Simulation summary

Calculations on the reaction CHCHCCHCHC* → CCHCHCCHC* + H* on Ru(10-11) with rev-vdW-DF2 (remark: not checked against measurements) yield a Δ$_r$E for separately adsorbed species of -0.52 eV.
With r2SCAN+rVV10//rev-vdW-DF2, we obtain for SiCl3CH3 adsorbed on Si-terminated PtSi(011) (axes b < a < c) (remark: the same calculation in rev-vdW-DF2 missed its lab check on binding energies) a harmonic ΔG$_{ads}$ at 200 °C, 10 Pa of 0.76 eV, a harmonic ΔG$_{ads}$ at 300 °C, 10 Pa of 1.00 eV and a harmonic ΔG$_{ads}$ at 400 °C, 10 Pa of 1.23 eV.
With r2SCAN meta-GGA, we obtain for an extra F atom in amorphous MoN (in one cell, at the highest saddle of the easiest endless path, with nearby atoms Mo 2.07, Mo 2.13, N 2.26, N 2.30, N 2.35, Mo 2.40, Mo 2.56 Å away) (remark: a learned potential made the glass) a QTAIM charge on F of -0.76 e, an approximate volume change per added F atom of 4.7 Å^3 and a maximum host-atom displacement d$_{max}$ (found for nitrogen) of 0.42 angstrom.
Calculations on a pair of neutral S and Co atoms in vacuum (lowest electronic state found, relative to the separate atoms) with scalar-relativistic ωB97M-V (remark: not checked against measurements) yield a potential energy of interaction with the atoms 0.5 Å apart of 836.7 eV, a potential energy of interaction with the atoms 0.6 Å apart of 483.4 eV, a potential energy of interaction with the atoms 0.7 Å apart of 275.1 eV, a potential energy of interaction with the atoms 0.8 Å apart of 154.3 eV, a potential energy of interaction with the atoms 0.9 Å apart of 89.64 eV and a potential energy of interaction with the atoms 1 Å apart of 54.37 eV.
With PBEsol on HSE06 geometries, we obtain for fluorine at the oxygen position complexed with magnesium at the silicon position (FO–MgSi) in alpha-quartz silica (P3$_2$21, No. 154) (charge 0, spin 1/2, about C1 symmetry, nucleus: Si with 4 O at 1.59 to 1.67 Å, 1.67 Å from the atom with the most spin) (remark: HSE06, which gave the structure, may spread the hole too far) a Voronoi atomic spin population ρ of -0.006 electrons.
With ωB97M-V/SMD//B3LYP-D4 with no outer waters and a literature proton hydration energy, we obtain for the acid–base equilibrium [Ru(NH$_3$)$_3$(H$_2$O)$_3$]²⁺ ⇌ H⁺ + [Ru(NH$_3$)$_3$(OH)(H$_2$O)$_2$]⁺ in aqueous medium (remark: this method missed its lab check; the method's mean absolute error on like measurements is 4.1 log units) an ionisation constant pKa at 25 °C of 13.3 and a standard reaction free energy ΔG° at 25 °C of 75.7 kJ mol⁻¹.
Calculations on interstitial Mn in diamond cubic Si (Fd-3m) (in its lowest form at each charge) with HSE06 hybrid DFT yield a principal value of the isotropic elastic dipole tensor, P, for q = +2 and E$_F$ = E$_{VBM}$ (positive = expansive) of 6.7 eV.
Calculations on Al–CH$_3$CH(CH$_2$)CH$_3$ bond cleavage in Al(CH$_3$CH(CH$_2$)CH$_3$)2Cl* giving Al(CH$_3$CH(CH$_2$)CH$_3$)Cl* + CH$_3$CH(CH$_2$)CH$_3$* on the Al termination of Al$_3$Ta(110) with harmonic transition-state theory on r2SCAN+rVV10//rev-vdW-DF2 (remark: the same calculation in rev-vdW-DF2 missed its lab check on barriers; a pose with a barely broken bond is lower) yield a log10 of the forward rate coefficient in s⁻¹ at 200 °C of 10.9, a log10 of the forward rate coefficient in s⁻¹ at 300 °C of 11.2 and a log10 of the forward rate coefficient in s⁻¹ at 400 °C of 11.4.